With ωB97M-V/C-PCM//B3LYP-D4, we obtain for the aqueous oxidation of the Si-Si bond of SiF-Si at a corner of a ten-atom cage cut from silicon and capped with H, as on a (111) face (a cluster model of silicon) by peracetic acid (stepwise oxidation mechanism, 3 additional explicit waters, etchant concentration 1 mol/L) (remark: this method missed its lab check) a Gibbs free energy of association of the separated reactants into the reactant complex at 25 °C of 33.6 kJ/mol, a free energy ΔG of the reaction intermediate referenced to infinitely separated reactants (adduct, 25 °C) of 82.0 kJ/mol, a TS2 free energy relative to the sum of the isolated reactants (Si-O forms as Si-Si and O-O break with H transfer, T = 25 °C) of 107.7 kJ/mol and a Gibbs energy ΔG of the post-reactive complex relative to the reactants at infinite separation (25 °C) of -473.2 kJ/mol. With ωB97M-V/C-PCM//B3LYP-D4, we obtain for the aqueous reaction between the OH⁻ anion and SiH(SiH3)2-H (a cluster analogue of silicon) that breaks the Si–H bond (3 added explicit waters, c(etchant) = 1 mol/L, along the associative path) (remark: this method missed its lab check) a Gibbs free energy of association of the separated reactants into the reactant complex at 25 °C of 36.9 kJ/mol, an activation free energy from the separated reactants to the first transition state (Si–O bond formation) at 25 °C of 38.6 kJ/mol, a free energy of intermediate 1 (adduct) at 25 °C with respect to the separated reactants of 27.2 kJ/mol, a Gibbs free energy of TS2 (Si–H bond cleavage) relative to the separated reactants at 25 °C of 65.9 kJ/mol, a Gibbs free energy change at 25 °C from the separated reactants to the second intermediate, with the bond broken and a new group bonded to the central atom of 58.3 kJ/mol and a Gibbs energy ΔG of the post-reactive complex relative to the reactants at infinite separation (25 °C) of -59.0 kJ/mol. Calculations on the HF-assisted H2O2 oxidation of the Si-Si bond of the Si model cluster SiH2(SiH3)-SiH3 in aqueous solution (+3 explicit H2O, [preassociated etchant] = 1 M, one-step oxidation) with ωB97M-V/C-PCM//B3LYP-D4 (remark: this method missed its lab check) yield a Gibbs free energy of association of the separated reactants into the reactant complex at 25 °C of 35.5 kJ/mol, a Gibbs energy of the transition state relative to the separated reactants (2 Si-O bonds form, Si-Si breaks, O-O breaks and 2 H transfers, 25 °C) of 136.3 kJ/mol and a Gibbs energy ΔG of the post-reactive complex relative to the reactants at infinite separation (25 °C) of -465.9 kJ/mol. Calculations on the aqueous cleavage of the Ga-O bond of Ga(OH)2(H2O)-OSn(OH)3 (a cluster model of an oxide of In, Ga, Zn or Sn, such as IGZO or ITO) by H2O2 (keeping its O-O bond) (3 further explicit waters, etchant at 1 mol/L, a path on which the metal first binds the new group) with ωB97M-V/C-PCM//B3LYP-D4 (remark: this method missed its lab check; includes the metal's uptake of water; the metal may hold too few waters; forms with a further bridge, which can be much lower, were left out) yield a Gibbs free energy of association of the separated reactants into the reactant complex at 25 °C of -58.0 kJ/mol, a free energy of TS1 (Ga–O formation with H transfer) relative to the isolated reactants at 25 °C of -30.7 kJ/mol, a Gibbs free energy of the intermediate (bond intact, new non-water ligand on the metal) relative to the separated reactants at 25 °C of -70.9 kJ/mol, a Gibbs free energy of TS2 (Ga–O bond cleavage) relative to the separated reactants at 25 °C of -4.1 kJ/mol and a Gibbs energy ΔG of the post-reactive complex relative to the reactants at infinite separation (25 °C) of -27.7 kJ/mol.